First-principles data

We ran optB86b-vdW on r2SCAN geometries on Re diffusing by the vacancy mechanism in Al₃Ru₂ (I4/mmm) (on Ru's site, paired with a vacancy of Ru, rich limits set by the pure elements or spontaneous vacancies, ignoring other compounds) (remark: the same calculation in r2SCAN missed its lab check; diffusion in real samples may be far faster) and found that its Ru-rich activation energy for diffusion via equilibrium vacancies is 5.02 eV and its Al-rich activation energy for diffusion via equilibrium vacancies is 3.35 eV. We ran PBEsol ΔSCF on r2SCAN geometries on an N atom (bonded to 6 Ti at 2.02 to 2.15 Å; 3.0 Å from the defect's centre; 4.2 Å into the electrode from the electrode's other outer plane) at O on N's site (4.2 Å into the electrode from the electrode's outer plane) in a stack of amorphous SiO2 between TiN(001) electrodes with 1.7 more O per nm² (remark: atoms' shifts narrowly missed their lab check; one small model of the interface) and found that its defect-induced shift in the N 1s binding energy of the same atom is 0.09 eV, its initial-state component of the N 1s CLS vs. the same atom in the defect-free cell is 0.07 eV and its N 1s ΔBE, final-state part (with defect minus without, same atom) is 0.02 eV. We ran r2SCAN+rVV10 on asymmetric-dimer Si₀.₅Ge₀.₅(100)-p(2×2) dosed from the pristine state to 1.6 adsorbed Cl per nm² (1.23 nm² cell) (remark: one random arrangement of the alloy) and found that its nbb,broken per simulation cell is 0. When the hcp Ru(0001) / 4 atomic planes of bcc Nb(110) / hcp Ru(0001) junction (listed from the bottom up, matched at 11:9:11 surface cells, strained by up to 0.2%, each crystal's close-packed rows turned from the last one's by 5° then 5°) is calculated with r2SCAN meta-GGA (remark: an idealized interface), the interplanar spacing across the interface between Nb and the upper Ru is 2.30 Å and the shortest interatomic distance between the Nb layer and the Ru above it is 2.55 Å. We ran r2SCAN meta-GGA on a Zn atom (bonded to 4 O; to 5 O without the defect; 3.49 Å from the defect) at interstitial H (charge -1; as a hydroxyl; nearest metals In at 2.6 Å, In at 2.6 Å, In at 2.7 Å, In at 2.8 Å and In at 3.1 Å) in amorphous In-Ga-Zn oxide (In:Ga:Zn = 10:1:1) (remark: not checked against measurements; a learned potential made the glass; it may ionize in a larger cell; metals trap two of the electrons, and in HSE06 such forms are almost never as stable as charge +1; without the cell's charged background, about 0.2 eV higher per unit of positive charge; with the core hole its sign may differ) and found that its initial-state ΔBE(Zn 1s) vs. the Zn mean in the defect-free film is -0.17 eV and its initial-state ΔBE(Zn 1s) vs. the same atom without the defect is 0.19 eV. We ran HSE06 on r2SCAN geometries on an O atom (bonded to 4 Zn; 3.25 Å from the defect) at interstitial H (charge -1; as a hydroxyl; nearest metals Zn at 2.4 Å, Zn at 2.7 Å, Zn at 2.7 Å, In at 2.8 Å and In at 2.9 Å) in amorphous In-Zn mixed oxide with a molar In-to-Zn ratio of 1:3 (remark: such values missed their lab check; a learned potential made the glass; it may ionize in a larger cell; metals trap two of the electrons, and in HSE06 such forms are almost never as stable as charge +1; includes a lasting rearrangement of the glass) and found that its ¹⁷O NMR quadrupolar coupling parameter C_Q is -1.59 MHz. When a free-standing 1.11 nm thick (001) film of NiSi (Pnma) (16 atomic layers, both faces Si-terminated and cut 0.59 Å above the next Ni layer, with 5.9 F atoms/nm² adsorbed in an ordered layer on the top face, 300 K, current along [010]) is calculated with RPBE on rescaled r2SCAN geometries (remark: not checked against measurements), the conductance per unit width in the ballistic limit (Fermi energy shifted by -0.2 eV) is 7.74 G₀/nm, the conductance per unit width in the ballistic limit (Fermi energy shifted by -0.1 eV) is 8.16 G₀/nm, the conductance per unit width in the ballistic limit (Fermi energy shifted by +0.1 eV) is 7.84 G₀/nm and the conductance per unit width in the ballistic limit (Fermi energy shifted by +0.2 eV) is 7.53 G₀/nm. When MoTe₂ (2H polytype, P63/mmc) containing 5.4×10²⁰ Ta atoms per cm³ on 4.17% of its Mo lattice sites (bulk layered crystal, periodic array of neutral dopants, at the undoped r2SCAN+rVV10 lattice, no spin-orbit coupling) is calculated with LAK on r2SCAN+rVV10 geometries (remark: the same calculation in HSE06 missed its lab check), the calculated Δ(EC − EV) on doping for the host-like band edges is -0.018 eV. When the C-C pair (C_N–C_N) in aluminum nitride (charge +3, spin 1/2, about Cs symmetry, nucleus: C with 1 C at 1.34 Å and 2 Al at 2.05 to 2.24 Å, part of the defect and with the most spin) is calculated with PBEsol on HSE06 geometries, the isotropic HFCC for ¹³C is 16.9 MHz, the ¹³C anisotropic hyperfine parameter b (A∥ = a + 2b) is 27.6 MHz and the atomic spin population (Voronoi partitioning) is 0.306 electrons. When HfCp(N(CH₃)₂)3(ad) → Hf(N(CH₃)₂)3(ad) + Cp(ad) on HfN(100) (Hf/N-terminated) is calculated with RPBE//rev-vdW-DF2 (remark: this method puts whole depositions too far uphill), the reaction energy with each species adsorbed separately is -1.46 eV. We ran r2SCAN ΔSCF on r2SCAN+rVV10 geometries on a Cl atom (bonded to Al of the surface) of reacted SiHCl3 (split into Cl2HSi (on O) and Cl (on Al)) on a-Al₂O₃ (7.2 F/nm²) (coverage 0.90 per nm²) (remark: its lab check passed, but had no case like this; one small patch, and a learned potential made the glass; the surface is metastable, as it has a lower form; other products may be lower) and found that its Cl 2p3/2 BE (vs. E_vac of the adsorbate-free surface, one-point calibration to experiment) is 204.72 eV. We ran r2SCAN meta-GGA on a Zn atom (bonded to 4 O; 2.97 Å from the defect) at an O vacancy (charge 0; the missing O was bonded to 3 In and 1 Ga; nearest metals In at 1.5 Å, Ga at 1.8 Å, In at 2.3 Å, In at 2.4 Å and Zn at 3.0 Å) in amorphous In-Ga-Zn oxide (In:Ga:Zn = 3:1:2) (remark: not checked against measurements; a learned potential made the glass; it may ionize in a larger cell; with the core hole its sign may differ) and found that its initial-state ΔBE(Zn 1s) vs. the Zn mean in the defect-free film is 0.28 eV and its initial-state ΔBE(Zn 1s) vs. the same atom without the defect is 0.13 eV. We ran LDA on r2SCAN+rVV10 geometries on a shorted capacitor of polar (Pca21) Hf0.5Zr0.5O2 (111) between Ir(111) electrodes (6 cation planes thick, ordered alloy, fcc Ir strained to fit the film, abrupt single-domain model, polarization counted from cubic fluorite, with 1/2 O added and 1/2 H added for each outermost cation at its top interface, polarized toward the top interface) (remark: not checked against measurements) and found that its n-type Schottky barrier shift at the top interface with respect to the stoichiometric case is 0.58 eV. We ran HSE06 hybrid DFT on Na on Al's site in Al4Sb3As (P-43m) (an ordered alloy) and found that its E_ZPL (electron capture, initial charge -1) is 0.77 eV, its lattice reorganization energy λ (e⁻ capture, initial q = -1) is 0.25 eV, its mean phonon energy of the q → q − 1 electron-capture transition with q = -1 is 24 meV, its lower limit of the Huang-Rhys parameter for electron capture at q = -1 is 10.6, its classical barrier for nonradiative electron capture in the -1 charge state is 0.27 eV and its free-to-bound emission peak (radiative electron capture, initial q = -1) is 0.52 eV. When N_O defect near the interface between amorphous SiO₂ and the amorphous InGaZnO₄ beneath it (1.1 Å into the amorphous InGaZnO4 from interface 2) is calculated with r2SCAN meta-GGA (remark: one site in one model; one charge is only metastable; the glass itself may hold the carrier; includes a wider rearrangement of the stack; the same calculation in HSE06 missed its lab check), the defect level (+1/0) above EV of a-InGaZnO₄ is -0.11 eV. We ran TASK on r2SCAN geometries on Be-doped 4H-SiC (P6₃mc, 1.56% of C sites substituted, 7.6×10²⁰ cm⁻³) (periodic array of neutral dopants, site beside 4 Si (quasi-cubic), at the undoped r2SCAN lattice, site symmetry 3m, no spin-orbit coupling) (remark: not checked against measurements; another form is close in energy, and other methods may prefer it; the valence band edge is ill-defined) and found that its ΔE on doping, lowest split VBM level (majority spin) is -0.134 eV, its majority-spin VB edge spectral weight in the lowest split component is 72 %, its doping-induced shift of the second-lowest level of the split valence band edge (majority spin) is 0.664 eV and its majority-spin spectral weight of the second-lowest VBM sublevel is 25 %.